Simulation summary

Hf2TiP2O [I4/mmm] by PBEsol -> ΔH$_{f}$ -1.5 eV per atom
Cs2Ge2Cl3Br3 [P-4m2], at 0.5 GPa by PBE -> volume 32 Å3/atom
Ti3CN2 [Immm] by PBEsol -> lattice parameter a 2.993 Å, unit-cell parameter b 4.229 Å, c-axis length 9.000 Å, density 5.353 g/cm3, mean nearest-neighbour distance 2.111 Å
trigonal Ga4 S2 Se1 Te1 [No. 156], uniaxial strain ∥ [1$\bar{1}$00]: +2% by PET-OMAD-S+D3(BJ) (machine-learned potential) -> min. optical phonon freq. at Γ (imag. as negative) 28.40 1/cm